Simulation summary

zincblende boron nitride, S substituting for N neighboring O substituting for N, charge +1, spin 1/2, about Cs symmetry / PBEsol on HSE06 geometries (remark: this charge is never the stable one) / net spin on all the B atoms: 0.71 electrons / net spin on all the N atoms: 0.16 electrons / net spin on all the O atoms: 0.07 electrons / net spin on all the S atoms: 0.06 electrons